Computed values

| compound | space group | case | functional | result |
|---|---|---|---|---|
| trigonal Nb2W6Mn(11-22) slab | P-3m1 | - | r2SCAN | surface energy 3.4 J/m2 |
| monoclinic PdGa2O5 | P2/m | - | r2SCAN | density 6.12 g/cm³; energy above competing phases 12 meV/atom; cohesive energy 4.46 eV/atom |
| triclinic YScZrO5 | P-1 | - | r2SCAN | density 5.05 g/cm³; energy above competing phases 39 meV/atom; cohesive energy 7.31 eV/atom |
| orthorhombic Cu3PdO4 | Pmmm | - | r2SCAN+U | density 6.67 g/cm³ |
| orthorhombic Al2Ge3N4 | Pca21 | - | r2SCAN | volume 13 Å³/atom |
| Ba2LaTi3H3O6 | P63/mmc | - | r2SCAN | energy of formation -2.5 eV/atom |
| hexagonal Li3O2 | P63/mmc | - | r2SCAN | volume 9 Å³/atom |
| orthorhombic KCaAsO4·8H2O | Amm2 | - | r2SCAN+rVV10 | bulk modulus 45 GPa |
| tetragonal Fr4Sr3CaBi4 | P4/nmm | - | r2SCAN+rVV10 | energy of formation -0.9 eV/atom |
| monoclinic NiPdCl4 | P2/m | - | r2SCAN+U | volume 22 Å³/atom |
| orthorhombic CaNiN2 | Ibam | - | r2SCAN | energy of formation -0.5 eV/atom |
| trigonal Ca2CuZnSn2 | P3m1 | - | r2SCAN | bulk modulus 51 GPa |
| cubic CaCu3Al2Os2O12 | Pn-3 | - | r2SCAN+U | bulk modulus 231 GPa |
| monoclinic Li4Pb3Ni3Nb2O16 | Cm | - | r2SCAN+U | density 6.46 g/cm³; energy above competing phases 58 meV/atom |
| orthorhombic BaMgO2(001) slab | Pnma | - | r2SCAN | ionization energy 4.6 eV |
| La3Hf2N5 | I4/mmm | - | r2SCAN | density 8.29 g/cm³; energy above competing phases 68 meV/atom; cohesive energy 6.51 eV/atom; states at Fermi level 0.29 per eV per atom |
| NbVO4F2 | P21 | - | r2SCAN+rVV10 | density 3.92 g/cm³; energy above competing phases 64 meV/atom; cohesive energy 5.95 eV/atom |
| GeTeSe | P21/m | - | r2SCAN+rVV10 | net moment 0.0 μB/atom |
| orthorhombic LiAgFeNbO5 | Cmc21 | - | r2SCAN | shear modulus 28 GPa; Young's modulus 79 GPa |
| orthorhombic W3Ni | Ibam | - | r2SCAN | density 17.42 g/cm³; energy above competing phases 44 meV/atom; cohesive energy 7.12 eV/atom; states at Fermi level 0.41 per eV per atom |
| Sr2SnWO6 | P-1 | - | r2SCAN | volume 15 Å³/atom |
| Co3RhSi2 | Pmn21 | - | r2SCAN | density 8.04 g/cm³; energy above competing phases 41 meV/atom; cohesive energy 5.24 eV/atom; states at Fermi level 0.53 per eV per atom |
| orthorhombic Co2InAlO6 | Pnma | NM calculation | r2SCAN+U | density 6.33 g/cm³ |
| triclinic BaCo2RuO5 | P1 | - | r2SCAN+U | energy of formation -1.7 eV/atom |